First-principles data

* rhombohedral Ti2CN (space group R-3m), gap: HSE06, wavelength: 220, period: 114, width: 34, height: 171: r2SCAN, with independent particles n_film(220 nm) 2.48, Im(ñ) of the film at 220 nm 2.17